Calculated properties

Task: estimate the DFT (r2SCAN) result for KOsO3 (space group Cmmm).
Answer: total magnetic moment per atom 0.00 μ_B/atom